{"formula": "orthorhombic Ti8CN3", "sg": "C222, orthorhombic", "case": "+3.6% (001) biaxial strain", "xc": "PET-MAD-S 1.6 (machine-learned potential)", "V/N [Å³/atom]": 13.3}